{"compound": "PdNi2InSb", "space_group": "P3m1", "system": "+3% (0001) biaxial strain", "method": "r2SCAN", "D(E) averaged from about 0.2 eV below to about 0.2 eV above EF [states/eV per atom]": 0.527, "E_strained − E_unstrained [meV atom⁻¹]": 24.88, "mean biaxial stress (tension positive) [GPa]": 7.716}
{"compound": "Ti6Al3C2N", "space_group": "P6322", "method": "r2SCAN", "unit-cell parameter a [Å]": 5.264, "c-axis lattice parameter [Å]": 13.61, "mass density [g/cm3]": 4.131, "average nearest-neighbor distance ⟨dNN⟩ [Å]": 2.280, "shortest center-to-vertex distance in the Al coordination polyhedron [Å]": 2.852, "longest center-to-vertex distance in the Al coordination polyhedron [Å]": 3.041}